formula & case & method & remark & result \\
\hline
gaseous OsMe2 & name: dimethylosmium & G0W0@ωB97X-D3(BJ)//ωB97X-D3(BJ) & not checked against measurements & BE of occupied level 1 (levels counted from the highest, degeneracies grouped) 7.2 eV; BE of occupied level 2 (levels counted from the highest, degeneracies grouped) 7.3 eV; BE of occupied level 3 (levels counted from the highest, degeneracies grouped) 8.2 eV; BE of occupied level 4 (levels counted from the highest, degeneracies grouped) 8.3 eV; BE of occupied level 5 (levels counted from the highest, degeneracies grouped) 8.8 eV; BE of occupied level 6 (levels counted from the highest, degeneracies grouped) 8.9 eV \\
B1 MgO & Na$_{Mg}$–Na$_{Mg}$, charge 0, spin 1, about D2h symmetry, nucleus: Mg with 6 O at 2.03 to 2.12 Å, 2.05 Å from the atom with the most spin, mean of 4 alike & PBEsol on HSE06 geometries & HSE06, which gave the structure, may spread the hole too far; not a gapped ground state in this method; the isotropic part lacks core polarization & isotropic part of the ²⁵Mg hyperfine tensor 1.26 MHz; b(²⁵Mg) = (A∥ − a)/2 -0.12 MHz \\